First-principles data

Within r2SCAN+rVV10, HgY₂Te (Cmcm) is found to have a shear modulus of 36 GPa and a Young's modulus of 91 GPa.
SnCa₂O₄(110) surface (Pbam) was studied in band alignment in G0W0 (on r2SCAN's bands), where its IP (G0W0) equals 6.07 eV and its depth of the G0W0 quasiparticle conduction band edge below the vacuum level equals 0.86 eV.
Within r2SCAN, FeMn₃Ge₂ (Amm2) is found to have a maximum local moment m_max of 3.61 μB, a magnetization of 0.00 T, an absolute value of the spin polarization at EF of 0.00 % and an energy of the lowest non-ferromagnetic order relative to the ferromagnetic state of -30 meV per magnetic atom.
Within r2SCAN, rhombohedral Al4C3 (R-3m) is found to have a splitting between the lowest and next conduction bands at the conduction band minimum of 1.57 eV, a smallest separation ΔE_min to the next band for near-edge hole states of 0.00 eV, an effective hole mass mh* along the direction of smallest mass of 1.37 m₀, a largest principal effective mass of holes of 6.30 m₀, a splitting between the spin-up and spin-down valence band maxima of 0.00 eV and a splitting between the top two valence bands at the VBM of 0.00 eV.
MnCu₁₆Ca₇S₁₆ (P-3m1) was studied in r2SCAN, where its K0 equals 85 GPa.
AlAgO₂ (Pna2₁) was studied in G₀W₀@r2SCAN, where its theoretical difference between the direct and fundamental G0W0 band gaps without excitonic effects equals 0.28 eV.
Within r2SCAN, CaGe₂O₅(110) surface (P-1) is found to have an ionization potential (semilocal DFT) of 7.20 eV and an EA (semi-local DFT) of 3.73 eV.
Within r2SCAN+rVV10, RbSbCl₆ (C2/c) is found to have a mass per unit volume of 3.18 g/cm^3, a signed distance to the hull of all other phases (positive above) of -84 meV per atom and a cohesive energy of 2.78 eV atom⁻¹.
perovskite ZrCaS₃ was studied in r2SCAN+rVV10, where its atomic volume equals 22 Å³/atom.
Within r2SCAN+rVV10, Ba₂P₂O₇ (Pnma) is found to have a total magnetic moment per atom of 0.0 Bohr magnetons per atom.
As measured, AlPO4 (phase not stated) has an optical gap of 8.1 eV. CrVO4-type AlPO₄ was studied in HSE06, where its theoretical E_gap equals 7.3 eV.
Within HSE06, Hf8SnTe7Se32 (C2/m) is found to have a theoretical E_gap of 0.6 eV.